DFT results

compound & case & functional & remark & result \\
\hline
Al_Ga-H complex near the a-SiO2/a-InGaZnO4 interface & 0.3 Å into the a-InGaZnO4 from interface 1 & HISS & one site in one model; not checked against measurements & H binding energy with E_F at the valence band edge of a-InGaZnO4 (free-atom reference, positive = bound) 6.30 eV; binding energy of H relative to a free H atom (positive if bound), Fermi level at midgap of amorphous InGaZnO4 4.53 eV; binding energy of H relative to a free H atom (positive if bound), Fermi level at the CBM of amorphous InGaZnO4 2.75 eV \\
an O vacancy with added H near the interface of amorphous Al2O3 on amorphous InGaZnO4 & 1.2 Å into the amorphous Al2O3 from interface 1 & HISS & one site in one model; includes a wider rearrangement of the stack; the passivant doesn't stay bonded at the defect; not checked against measurements & binding energy E_b referenced to an isolated H atom, positive for a bound state, with the defect charge unchanged at +1 3.80 eV \\
Ti_Ga-H complex near the a-Al2O3/a-InGa3Zn2O8 interface & 2.2 Å into the a-InGa3Zn2O8 from interface 1 & r2SCAN & one site in one model; not checked against measurements & H binding energy with E_F at the valence band edge of a-InGa3Zn2O8 (free-atom reference, positive = bound) 4.45 eV; binding energy of H relative to a free H atom (positive if bound), Fermi level at midgap of amorphous InGa3Zn2O8 3.60 eV; binding energy of H relative to a free H atom (positive if bound), Fermi level at the CBM of amorphous InGa3Zn2O8 2.74 eV \\